LuScSbBi, (11-20) film, about 9 Å thick, with P for the outermost Bi by DFT (PBE) → electron affinity χ 3.9 eV
(11-20) SnMgSSe surface (No. 160), 5.9 Å thick by HSEsol → electron affinity χ 3.0 eV